DFT results

InGaZnO₄ in the amorphous state, O atom (bonded to 1 In, 1 Ga and 1 Zn; 2.80 Å from the defect) at an O vacancy holding one H (charge -1; as H on metal; the missing O was bonded to 3 In and 1 Zn; nearest metals Zn at 1.5 Å, Zn at 1.7 Å, Zn at 1.8 Å, Zn at 2.4 Å and Zn at 3.2 Å) / LAK on r2SCAN geometries (remark: such values missed their lab check; a learned potential made the glass; metals trap two of the electrons, and in HSE06 such forms are almost never as stable as charge +1; includes a lasting rearrangement of the glass) / ¹⁷O NMR quadrupolar coupling parameter C_Q: 4.02 MHz
amorphous indium gallium oxide with an atomic In:Ga ratio of 3:1, O atom (bonded to 2 In and 1 Ga at 1.91 to 2.19 Å), quenched sample no. 1, free of defects / HSE06 on r2SCAN geometries (remark: such values missed their lab check; a learned potential made the glass; the sign means little, as η is near 1) / ¹⁷O NMR quadrupolar coupling parameter C_Q: -4.11 MHz